Simulation summary

1. Zn on the Al site at the CSL interface between Al-terminated θ-CuAl₂(001) and TiN(001), one solute per 0.72 nm² of interface, lattice-matched at 1:4 surface cells with a 0° twist, mismatch strain of 0.3% and 0.3% taken up by TiN: r2SCAN (remark: not checked against measurements; an idealized interface, with no sites tried inside the TiN) impurity segregation energy to the cleaved TiN face from substitutional solution in bulk CuAl₂ (negative favours segregation) 1.65 eV
2. Ag substituting for Al at the coincidence interface of Al-terminated θ-CuAl2(001) with two sheets of graphene, one solute in every 1.08 nm², 3:20 surface cells coincident, 15° twist, graphene lattice strained by 3.5% and -0.4%: r2SCAN+rVV10 (remark: not checked against measurements; an idealized interface, with no sites tried inside the graphene) surface segregation energy of a substitutional solute from bulk CuAl₂ onto the CuAl₂ fracture surface (< 0 when bound) -0.27 eV